{"compound": "SiC", "space_group": "P63mc, #186", "system": "wurtzite structure, in tension along [10-10], other stresses relaxed", "method": "RPBE", "true tensile stress σ at ε = 15% [GPa]": 48.0, "true tensile stress σ at ε = 17.5% [GPa]": 49.3, "true tensile stress σ at ε = 18.8% [GPa]": 49.0, "true tensile stress σ at ε = 20% [GPa]": 47.2}
{"compound": "slab of Ge(111) whose top-layer atoms are each capped with one H", "system": "etch step (*Ge)GeF3 + F2(g) → *GeF + GeF4(g) (F2 breaking the last Ge-Ge back bond; once the site has reacted with 2 HF), 1.25 nm² cell", "method": "r2SCAN+rVV10", "remark": "its k-points omit Γ, so the gap may be too wide; may include the relief of strain in an etched pit", "highest occupied orbital energy ε_HOMO of the slab relative to E_vac (post-step, any volatile product removed) [eV]": -4.88, "lowest unoccupied energy level of the slab relative to vacuum after the reaction step and removal of any gaseous product [eV]": -3.28}
{"compound": "HF adsorbed on Al/Cu-terminated η2-CuAl(001) (axes b < c < a)", "method": "r2SCAN+rVV10//rev-vdW-DF2", "remark": "the same calculation in rev-vdW-DF2 missed its lab check on binding energies", "adsorption Gibbs free energy ΔG_ads(T, p) at T = 200 °C and p = 10 Pa, harmonic approximation [eV]": 0.51, "adsorption Gibbs free energy ΔG_ads(T, p) at T = 300 °C and p = 10 Pa, harmonic approximation [eV]": 0.72, "adsorption Gibbs free energy ΔG_ads(T, p) at T = 400 °C and p = 10 Pa, harmonic approximation [eV]": 0.93}
{"compound": "ligand redistribution SnH3Cl(g) + AlH3(g) → SnH4(g) + AlH2Cl(g)", "method": "CCSD(T)//ωB97X-D3(BJ)", "remark": "not checked against measurements", "molar reaction enthalpy Δ_rH at T = 298 K [kJ/mol]": -80.0}